Simulation summary

barium titanium telluride (Ba₃Ti₂Te₆) in I4/mmm by GGA-PBEsol -> density of states N(E) averaged over approximately E_F ± 0.4 eV 0.746 states/eV per atom, spin polarization near the Fermi level 50.27 %, VRH shear modulus G 13.38 GPa, Hill-averaged Young's modulus 35.72 GPa, C11 64.04 GPa, C12 33.79 GPa
Sn7Ge6PbSi2 in Pm by HISS -> density of states N(E) averaged over approximately E_F ± 0.4 eV 0.028 states/eV per atom, enthalpy of mixing ΔH_mix from the Pm end members Sn₇Ge₆Si₃ and Sn₇Ge₆Pb₃ 16.66 meV/atom
La-Au-Al compound LaAuAl in Imm2 by HSE06 -> density of states N(E) averaged over approximately E_F ± 0.4 eV 0.461 states/eV per atom
Ti₄HfS₄Se₆ in P3m1 by HSE06+D3(BJ) -> density of states N(E) averaged over approximately E_F ± 0.4 eV 0.164 states/eV per atom, VRH shear modulus G 36.61 GPa, Hill-averaged Young's modulus 87.26 GPa, C11 143.4 GPa, C12 27.38 GPa, C13 13.25 GPa
Ni₂La₂Ca₄SrBa in I4/mmm by WC -> density of states N(E) averaged over approximately E_F ± 0.4 eV 0.971 states/eV per atom
La6Sb3Se2S in C2/m by TM -> density of states N(E) averaged over approximately E_F ± 0.4 eV 0.436 states/eV per atom
cobalt hafnium niobium silicide (Co₄HfNbSi₄) in Cmmm by LDA -> density of states N(E) averaged over approximately E_F ± 0.4 eV 0.579 states/eV per atom
Y-Hf-Zr-Zn compound Y₄HfZrZn₆ in C2/m by BEEF-vdW -> density of states N(E) averaged over approximately E_F ± 0.4 eV 0.932 states/eV per atom
Ta-Ti-Mo compound TaTi₂Mo₉ in Immm by r²SCAN -> density of states N(E) averaged over approximately E_F ± 0.4 eV 0.601 states/eV per atom, maximum phonon frequency at Γ (simulation cell) 293.6 cm^-1, enthalpy of mixing ΔH_mix from the Immm end members TiMo₃ and TaMo₃ -1.062 meV/atom
Zr2Co3Al in R-3m by vdW-DF3-opt1 -> density of states N(E) averaged over approximately E_F ± 0.4 eV 1.010 states/eV per atom
Mg₃Ca₃Ge₂O₂ in Fmm2 by SG4 -> density of states N(E) averaged over approximately E_F ± 0.4 eV 0.112 states/eV per atom
LaCo2SiGe in I4mm by HSE12s+SOC -> density of states N(E) averaged over approximately E_F ± 0.4 eV 0.256 states/eV per atom, enthalpy of mixing ΔH_mix from the I4/mmm end members LaCo₂Ge₂ and LaCo₂Si₂ 0.173 meV/atom
tantalum niobium hafnium carbide (Ta₂Nb₃HfC₆) in P3m1, on the lattice of Ta2Nb3VC6 by HSEsol -> density of states N(E) averaged over approximately E_F ± 0.4 eV 0.259 states/eV per atom
güggenite (Cu₂MgO₃) by r²SCAN -> density of states N(E) averaged over approximately E_F ± 0.4 eV 0.345 states/eV per atom
GdFe2Si2 in I4/mmm by r²SCAN (remark: doubtful: the cell isn't fully relaxed) -> density of states N(E) averaged over approximately E_F ± 0.4 eV 0.640 states/eV per atom, spin polarization near the Fermi level -19.75 %, largest atomic spin magnetic moment 7.154 Bohr magnetons
Nb6RuIr in Pm-3 by HSE06 -> density of states N(E) averaged over approximately E_F ± 0.4 eV 0.412 states/eV per atom